Calculated properties

| Compound | Space group | Method | Result |
|---|---|---|---|
| Fe-Rh-Au compound Fe4Rh5Au | P4/mmm | r2SCAN | electrons per atom (filled shells, Fe 3d) 6.4; band centre from the Fermi level (filled shells, Fe 3d) -3.97 eV; electrons per atom (filled shells, Rh 4d) 8.4; band centre from the Fermi level (filled shells, Rh 4d) -2.98 eV; electrons per atom (filled shells, Au 5d) 9.7; band centre from the Fermi level (filled shells, Au 5d) -4.10 eV |
| FePd3Sb8 (iron palladium antimonide) | R-3 | r2SCAN | magnetic moment 0.00 μB/atom |
| K6GaAs3 | P21/m | r²SCAN+rVV10 | band centre from the valence band top (filled shells, As 4s) -9.51 eV; electrons per atom (filled shells, As 4p) 4.5; band centre from the valence band top (filled shells, As 4p) -1.13 eV |
| La2MgNi2 | Cmmm | r2SCAN | plasma frequency 3.67 eV; rms Fermi velocity 4.03 ×10⁵ m/s; resistivity times mean free path 15.3 ×10⁻¹⁶ Ω m²; lowest plasma frequency 3.00 eV; highest plasma frequency 4.28 eV; resistivity times mean free path along best axis 11.7 ×10⁻¹⁶ Ω m² |
| FeCrN2 (iron chromium nitride) | I-42d | r2SCAN | site moments (Fe) 3.26 μB; site moments (Cr) -1.61 μB; site moments (N) 0.20 μB |
| La4NiCu3 | Pmm2 | r2SCAN | formation energy -0.18 eV/atom |
| CrPuO4(OH)2 | P-1 | HSE06 | calculated least direct gap 1.39 eV |
| Cr-Rh-Ir compound Cr2Rh3Ir3 | Pm | r2SCAN | largest spin moment within a sphere 2.31 μB |